Calculated properties

- Ca₂₄Mg₇SnO₃₂ (Fmmm, no. 69): DFT (r2SCAN) shear modulus 79 GPa, Young's modulus 195 GPa
- potassium tetraiodoaurate (P2₁/c, no. 14): hybrid DFT (HSE06) computed least direct gap 0.94 eV, computed band gap with spin-orbit coupling 0.81 eV
- SrCa₃Pt (Pbcm, no. 57): DFT (r2SCAN) volume 35.5 Å³/atom
- Pt₃Ga (P4/mbm, no. 127), (101)-oriented surface: DFT (r2SCAN) surface energy 1.64 J/m2
- La5Ge3 (P63/mcm): DFT (r2SCAN) largest atomic moment 0.15 μB, magnetisation 0.07 T, size of the spin polarisation at Fermi level 27 %, lead of parallel spins over the best other order 5 meV per magnetic atom
- SrBe3O4 (P-62c), neutral O vacancy, O-rich: DFT (r2SCAN) formation energy 7.23 eV
- Y₃SiS₂ (Immm, no. 71): r2SCAN+rVV10 bulk modulus 87 GPa
- Chevrel phase LiMo₆Se₈, (101̄1)-oriented surface: learned potential, on a structure that it relaxed and DFT didn't adsorption energy of OH by a learned potential, on a structure that it relaxed and DFT didn't 0.284 eV
- Ga₄SnO₈ (C2/m, no. 12): hybrid DFT (HSE06) formation energy -1.89 eV/atom
- BaIrIn4 (Pmma): DFT (r2SCAN) formation energy -0.48 eV/atom
- Zr₂GaSb₃ (P4̄m2, no. 115): r2SCAN+rVV10 formation energy -0.69 eV/atom
- copper(I) telluride (C2/m, no. 12): r2SCAN+rVV10 formation energy -0.05 eV/atom; vs observed: Cu2Te (phase not stated): formation enthalpy = -41.8 kJ/mol, or -0.144 eV/atom (298.15 K)
- Sc₈As₄Se₃ (C2/m, no. 12), (001)-oriented surface: DFT (r2SCAN) adsorption energy of whole NH3 in r2SCAN -1.02 eV
- WRu₂ (Cmcm, no. 63): DFT (r2SCAN) bulk modulus 328 GPa
- ScPd2Sn2 (Pmmn), (102) surface: DFT (r2SCAN) surface energy 1.07 J/m2
- AgCd₂InS₄ (I4̄2m, no. 121): r2SCAN+rVV10 formation energy -0.67 eV/atom
- Mg3Ag4In (R-3m), (01-18) surface: DFT (r2SCAN) work function 4.21 eV
- EuZnIn₂Sn (I4mm, no. 107): r2SCAN+rVV10 (remark: the magnetic order is undecided) largest atomic moment 6.93 μB, magnetisation 0.64 T, size of the spin polarisation at Fermi level 12 %, lead of parallel spins over the best other order 1 meV per magnetic atom
- KGeAs (P63mc): DFT (r2SCAN) formation energy -0.40 eV/atom
- Fe₁₁Pt₅ (P4/mmm, no. 123): DFT (r2SCAN) shear modulus 48 GPa, Young's modulus 133 GPa
- Sc₂SiSe (R3̄m, no. 166): r2SCAN+rVV10 volume 20.4 Å³/atom
- RbDyHgTe₃ (Cmcm, no. 63): DFT (r2SCAN) (remark: no self-trapped carrier was found) hole self-trapping energy 0.00 eV
- Nd2Pd5Ge2 (P4/mmm): DFT (r2SCAN) volume 18.5 Å³/atom
- dipotassium tungstate (C2/m, no. 12), (110)-oriented surface: r2SCAN+rVV10 surface energy 0.42 J/m2